DFT results

| formula | symmetry | system | method | remark | result |
|---|---|---|---|---|---|
| MgZn2O3 | Cm | +2% biaxial strain in the (001) plane, other dimensions held | LDA | - | electron effective mass 0.21 m_0 |
| Li2TaNbO6 | R-3 | +1.6% biaxial strain in the (0001) plane | PBEsol | - | lattice constant a 5.249 Å; cell parameter along the c axis 13.57 Å; ρ 5.904 g/cm³; ⟨dNN⟩ 1.996 Å; minimum first-shell coordination distance d_min of Li 2.038 Å; largest Li–ligand distance in the first coordination shell 2.038 Å |
| Li2Be2AsSb | P-6m2 | - | PBEsol | doubtful | electron effective mass 0.21 m_0 |
| CuAu2Zr6 | C2/m | +3.6% shear deformation between [010] and [100] | SevenNet-0 (machine-learned potential) | - | total energy per atom referenced to zero strain 1.820 meV atom⁻¹; shearing stress 0.770 GPa |
| Co5Ru3Si8 | Cm | - | PBE | - | magnetization M 0.1 Bohr magnetons per atom |
| W2NbS6 | - | ultrathin sheet, uniaxial strain of +2.4% parallel to the shortest primitive vector | LDA | - | in-plane strain perpendicular to the loading direction -0.565 % |
| Sn2CaBaO6 | Amm2 | same cell size and shape as BaCaTi2O6 | TPSS | - | electron effective mass 0.26 m_0 |
| Ti2Nb2CN3 | Cmmm | -2.25% [001] uniaxial strain | PET-OMat-S (machine-learned potential) | - | total energy per atom referenced to zero strain 6.282 meV atom⁻¹; applied uniaxial stress (σ > 0 for tension) -8.569 GPa |